Calculated properties

DFT-r2SCAN gives LaCuAsP (space group I4/mmm) a Bader partial charge averaged over La sites of 1.61 e, a Bader partial charge averaged over Cu sites of 0.19 e, a Bader partial charge averaged over As sites of -0.61 e and a Bader partial charge averaged over P sites of -1.20 e.
r2SCAN+U gives V$_{3}$O$_{5}$F (space group P-1) a Bader partial charge averaged over V sites of 2.16 e, a Bader partial charge averaged over O sites of -1.14 e and a Bader partial charge averaged over F sites of -0.76 e.
DFT-r2SCAN predicts that CsTlCO$_{3}$ (space group C2/m) has a Bader partial charge averaged over Cs sites of 0.89 e, a Bader partial charge averaged over Tl sites of 0.71 e, a Bader partial charge averaged over C sites of 2.31 e and a Bader partial charge averaged over O sites of -1.30 e.
r2SCAN+rVV10 gives C12H18Cl2N2PdS (space group P-1) a Bader partial charge averaged over N sites of -1.15 e, a Bader partial charge averaged over H sites of 0.06 e, a Bader partial charge averaged over Pd sites of 0.60 e, a Bader partial charge averaged over C sites of 0.14 e, a Bader partial charge averaged over S sites of 0.15 e and a Bader partial charge averaged over Cl sites of -0.58 e.
DFT-r2SCAN gives K$_{2}$MgO$_{2}$ (space group Ibam) a Bader partial charge averaged over K sites of 0.80 e, a Bader partial charge averaged over Mg sites of 1.70 e and a Bader partial charge averaged over O sites of -1.65 e.
DFT-r2SCAN gives La$_{3}$Rh$_{2}$Cu$_{2}$Si$_{4}$ (space group Immm) a Bader partial charge averaged over La sites of 1.56 e, a Bader partial charge averaged over Rh sites of -1.24 e, a Bader partial charge averaged over Cu sites of -0.31 e and a Bader partial charge averaged over Si sites of -0.39 e.
DFT-r2SCAN predicts that La5In3O (space group I4/mcm) has a Bader partial charge averaged over La sites of 1.34 e, a Bader partial charge averaged over In sites of -1.76 e and a Bader partial charge averaged over O sites of -1.41 e.
DFT-r2SCAN predicts that tetragonal CaRuIrB₂ (space group I-4m2, #119) has a Bader partial charge averaged over Ca sites of 1.46 e, a Bader partial charge averaged over Ru sites of -0.35 e, a Bader partial charge averaged over Ir sites of -0.86 e and a Bader partial charge averaged over B sites of -0.12 e.
DFT-r2SCAN predicts that Y3CuZn (space group Cmcm) has a Bader partial charge averaged over Y sites of 1.15 e, a Bader partial charge averaged over Cu sites of -1.67 e and a Bader partial charge averaged over Zn sites of -1.69 e.
DFT-r2SCAN gives Mg$_{2}$PtAg (space group Fm-3m) a Bader partial charge averaged over Mg sites of 1.60 e, a Bader partial charge averaged over Pt sites of -2.28 e and a Bader partial charge averaged over Ag sites of -0.92 e.
DFT-r2SCAN gives LaY2Ga6 (space group P6/mmm) a Bader partial charge averaged over La sites of 1.43 e, a Bader partial charge averaged over Y sites of 1.66 e and a Bader partial charge averaged over Ga sites of -0.79 e.
r2SCAN+rVV10 gives C$_{5}$H$_{10}$N$_{2}$O$_{7}$P$_{2}$ (space group P-1) a Bader partial charge averaged over C sites of 0.33 e, a Bader partial charge averaged over H sites of 0.40 e, a Bader partial charge averaged over P sites of 3.62 e, a Bader partial charge averaged over O sites of -1.45 e and a Bader partial charge averaged over N sites of -1.35 e.
DFT-r2SCAN predicts that Mg$_{6}$Ag$_{5}$Bi (space group Immm) has a Bader partial charge averaged over Mg sites of 1.55 e, a Bader partial charge averaged over Ag sites of -1.56 e and a Bader partial charge averaged over Bi sites of -1.49 e.
DFT-r2SCAN gives RbTl$_{2}$AlF$_{6}$ (space group R-3m) a Bader partial charge averaged over Rb sites of 0.91 e, a Bader partial charge averaged over Tl sites of 0.87 e, a Bader partial charge averaged over Al sites of 2.63 e and a Bader partial charge averaged over F sites of -0.88 e.
r2SCAN+rVV10 gives Na$_{3}$PaU$_{2}$Te$_{6}$ (space group C2/m) a Bader partial charge averaged over Na sites of 0.85 e, a Bader partial charge averaged over Pa sites of 1.79 e, a Bader partial charge averaged over U sites of 1.63 e and a Bader partial charge averaged over Te sites of -1.27 e.
DFT-r2SCAN gives AcCd$_{5}$ (space group P6/mmm) a Bader partial charge averaged over Ac sites of 1.56 e and a Bader partial charge averaged over Cd sites of -0.31 e.
DFT-r2SCAN predicts that Zr$_{2}$TiZnN (space group P4/mmm) has a Bader partial charge averaged over Zr sites of 1.28 e, a Bader partial charge averaged over Ti sites of 1.01 e, a Bader partial charge averaged over Zn sites of -1.46 e and a Bader partial charge averaged over N sites of -2.11 e.
r2SCAN+U+rVV10 gives CoF$_{2}$·2H$_{2}$O (space group P-1) a Bader partial charge averaged over Co sites of 1.53 e, a Bader partial charge averaged over O sites of -1.27 e, a Bader partial charge averaged over H sites of 0.65 e and a Bader partial charge averaged over F sites of -0.80 e.
DFT-r2SCAN predicts that AcReH$_{9}$ (space group P6$_{3}$/mmc) has a Bader partial charge averaged over Ac sites of 2.06 e, a Bader partial charge averaged over Re sites of 1.16 e and a Bader partial charge averaged over H sites of -0.36 e.
DFT-r2SCAN predicts that Sr$_{2}$Ni$_{4}$GaGe$_{3}$ (space group P-4m2) has a Bader partial charge averaged over Sr sites of 1.36 e, a Bader partial charge averaged over Ni sites of -0.41 e, a Bader partial charge averaged over Ga sites of 0.06 e and a Bader partial charge averaged over Ge sites of -0.38 e.
DFT-r2SCAN predicts that BiScRuO$_{6}$ (space group P-31c) has a Bader partial charge averaged over Bi sites of 2.25 e, a Bader partial charge averaged over Sc sites of 2.10 e, a Bader partial charge averaged over Ru sites of 2.15 e and a Bader partial charge averaged over O sites of -1.08 e.
r2SCAN+rVV10 predicts that orthorhombic K₄EuP₂S₈ (space group Ibam, #72) has a Bader partial charge averaged over K sites of 0.84 e, a Bader partial charge averaged over Eu sites of 1.52 e, a Bader partial charge averaged over P sites of 1.62 e and a Bader partial charge averaged over S sites of -1.01 e.
DFT-r2SCAN gives ThNi$_{2}$B$_{2}$C (space group I4/mmm) a Bader partial charge averaged over Th sites of 2.00 e, a Bader partial charge averaged over Ni sites of -0.18 e, a Bader partial charge averaged over B sites of 0.41 e and a Bader partial charge averaged over C sites of -2.48 e.
DFT-r2SCAN predicts that Ti$_{5}$FeCo$_{6}$ (space group Immm) has a Bader partial charge averaged over Ti sites of 1.33 e, a Bader partial charge averaged over Fe sites of 0.12 e and a Bader partial charge averaged over Co sites of -1.13 e.